DFT results

Compound & Symmetry & System & Theory & Remark & Result \\
\hline
Ba2ScO3F & I4mm, No. 107 & small hole polaron & r2SCAN & - & stabilisation energy of the self-trapped state 0.35 eV; level position above the VBM 1.14 eV; distortion energy E_dist 0.79 eV \\
Ba4Sb6O19 & I23, No. 197 & self-trapped electron polaron & r2SCAN & no self-trapped carrier was found & stabilisation energy of the self-trapped state 0.00 eV \\
CaZnO2 & Pna2_1, No. 33 & small hole polaron & r2SCAN & - & stabilisation energy of the self-trapped state 0.40 eV; level position above the VBM 1.04 eV; distortion energy E_dist 0.64 eV \\
LaPdBi & F-43m & self-trapped electron & r2SCAN+rVV10 & no self-trapped carrier was found & stabilisation energy of the self-trapped state 0.00 eV \\
Ba2SrO3 & Immm, No. 71 & small hole polaron & r2SCAN & - & stabilisation energy of the self-trapped state 0.09 eV; level position above the VBM 1.25 eV; distortion energy E_dist 1.16 eV \\
SnGeO4 & Cmmm & self-trapped hole & r2SCAN & - & stabilisation energy of the self-trapped state 0.30 eV; level position above the VBM 1.44 eV; distortion energy E_dist 1.14 eV; activation energy for hopping 0.25 eV \\
Na2BeB2O5 & C2/c, No. 15 & small hole polaron & r2SCAN & - & stabilisation energy of the self-trapped state 1.08 eV; level position above the VBM 2.92 eV; distortion energy E_dist 1.84 eV \\
ordered Hg0.5Zn0.5Se & I-42d, No. 122 & self-trapped electron polaron & r2SCAN+rVV10 & no self-trapped carrier was found & stabilisation energy of the self-trapped state 0.00 eV \\
BiSnBS4 & P21 & self-trapped electron & r2SCAN+rVV10 & - & stabilisation energy of the self-trapped state 0.13 eV \\
ordered Ga0.25Al0.75N & P-43m, No. 215 & self-trapped electron polaron & r2SCAN & no self-trapped carrier was found & stabilisation energy of the self-trapped state 0.00 eV \\
RbNa2BO3 & Pmmn, No. 59 & self-trapped electron polaron & r2SCAN & no self-trapped carrier was found & stabilisation energy of the self-trapped state 0.00 eV \\
NaCl-type barium selenide & - & self-trapped electron polaron & r2SCAN+rVV10 & no self-trapped carrier was found & stabilisation energy of the self-trapped state 0.00 eV \\
BaLaAuTeSe2 & Cmcm & self-trapped electron & r2SCAN+rVV10 & no self-trapped carrier was found & stabilisation energy of the self-trapped state 0.00 eV \\
double perovskite Ba2YSbO6 & - & small hole polaron & r2SCAN & - & stabilisation energy of the self-trapped state 0.37 eV; level position above the VBM 1.51 eV; distortion energy E_dist 1.14 eV \\
YScO2Se & P2_1/m, No. 11 & small hole polaron & r2SCAN & - & stabilisation energy of the self-trapped state 0.07 eV; level position above the VBM 0.63 eV; distortion energy E_dist 0.56 eV \\
lanthanum selenite & Pnma, No. 62 & small hole polaron & r2SCAN & - & stabilisation energy of the self-trapped state 0.65 eV; level position above the VBM 1.63 eV; distortion energy E_dist 0.98 eV; activation energy for hopping 0.23 eV \\